When BePbGeO4 (space group I-4) is calculated with HSE06, the electronic part of the relative permittivity (εel) is 3.71, the frequency of the lowest-lying optic mode at the zone centre is 48 cm⁻¹, the highest phonon frequency at Γ with the non-analytical term correction is 900 cm⁻¹ and the average frequency ω_avg of the polar lattice vibrations is 51 cm⁻¹.